According to RPBE, the Σ9 (221)[1-10] symmetric tilt grain boundary in fcc Cu (pulled along its normal at 0 K with the lateral lattice held, 80-site bicrystal 5.1 Å across at its narrowest with boundaries 12 Å apart, 450 eV cutoff, strain counted from the clean bicrystal's length, tension positive) (remark: not fully relaxed) has a normal stress σ at a strain of 18% of 8.2 GPa and a normal stress σ at a strain of 21% of 8.1 GPa.
According to r2SCAN, Hg substituting for Al at the Σ9 (221)[1-10] symmetric tilt grain boundary in fcc Al (80-site bicrystal, 5.6 Å wide at its narrowest, GBs every 14 Å, one Hg atom per 0.48 nm² of GB, strained along the GB normal at 0 K with lateral lattice constants fixed, ε = 0 at the pristine bicrystal length, positive = tensile) (remark: a rearranged structure's, as it has already given way in part) has a normal stress σ at a strain of 15% of 6.9 GPa and a normal stress σ at a strain of 18% of 7.6 GPa.